According to MACE-MPA-0 (machine-learned potential), Si₄CSnGe₂ (Cm) (remark: doubtful: the cell and its end members may not have kept one structure) has an energy relative to the composition-weighted average of Si₄CGe₃ and Si₄CSn₃ in their Cm forms of 57.19 meV/atom.